According to ωB97M-V//ωB97X-D3(BJ), gaseous Mo(C4H6)(CO)4 (name: (butadiene)tetracarbonylmolybdenum) has a C 2p contribution to the orbital occupied by the extra electron in the rearranged anion of 72 %, a Mo 4d contribution to the orbital occupied by the extra electron in the rearranged anion of 15 %, an O 2p contribution to the orbital occupied by the extra electron in the rearranged anion of 5 %, a share of the molecular orbital holding the rearranged anion's excess electron that falls outside the free atoms' occupied shells of 4 % and a r_rms of the excess-electron orbital (rearranged anion) of 2.4 angstrom.

At the ωB97M-V//ωB97X-D3(BJ) level, gaseous PtCp(OH) (name: (cyclopentadienyl)(hydroxo)platinum) shows a C 2p contribution to the orbital occupied by the extra electron in the rearranged anion of 45 %, a Pt 5d contribution to the orbital occupied by the extra electron in the rearranged anion of 43 %, an O 2p contribution to the orbital occupied by the extra electron in the rearranged anion of 10 % and a r_rms of the excess-electron orbital (rearranged anion) of 2.1 angstrom.